DFT results

Q: What does PBEsol give for Na3VSe4 (I-43m)?
A: The incompressibility is 24 GPa.

Q: What does PBEsol give for Al2GaP2As (No. 119)?
A: The incompressibility is 81 GPa.